| Crystal | Space group | Case | Functional | Remark | Surface energy γ [J m-2] |
|---|---|---|---|---|---|
| HgTe | F-43m | (100) surface | r²SCAN | - | 0.1 |
| Li2IrGa | F-43m | (110) surface | r²SCAN | - | 1.2 |
| Ga2BiAs | P-4m2 | (100) surface | r2SCAN+rVV10 | - | 0.6 |
| tetragonal MgGa2GeN4(112) | I-42m, tetragonal | - | r²SCAN | may be polar | 2.6 |
| La2Sn2O7 | P-1 | (100) surface | r²SCAN | - | 0.8 |
| V2CAs MAX phase(10-11) | - | - | r²SCAN | - | 1.8 |
| Cu2CdSiS4 | I-42m | (001) surface | r²SCAN | - | 0.4 |
| rhombohedral Ti2VMo2(01-18) | R-3m, rhombohedral | - | r²SCAN | - | 2.5 |
| trigonal Ca2YbO3(10-13) | P-3m1, trigonal | - | r²SCAN | - | 0.9 |
| tetragonal MgNi2F6(110) | P42/mnm, tetragonal | - | r2SCAN+U | - | 0.8 |
| tetragonal Ca4SnS5(001) | I4/mmm, tetragonal | - | r²SCAN | - | 0.3 |
| DyGa3 | Pm-3m | (221) surface | r²SCAN | - | 0.9 |